Compound & System & Theory & Remark & log₁₀ of the first-order rate constant for reaction from the adsorbed state, in s⁻¹, at 800 °C \\
\hline
Si(001)-(2×1)-Cl surface with SB steps (rebonded) & reaction GeH4(g) + Cl* → H* + GeH3Cl(g) (exchange with a surface group; the two bonds swap partners) at a surface Si atom that is rebonded to a step, A = 4.73 nm² per surface cell & transition-state theory on ωB97M-V//r2SCAN+rVV10 with a CCSD(T) cluster correction & not checked against measurements & 3.4 \\